BSeCl in Amm2, [010] axis strained by +2%, remaining dimensions unchanged | HSE06+D3 | calculated bandgap energy 3.0 eV
wurtzite BN, -4.5% [11$\bar{2}$0] uniaxial strain | DD-r2SCANH | calculated bandgap energy 6.9 eV [experiment: unstrained BN (hexagonal, P63/mmc): band gap 5.9 eV (direct)]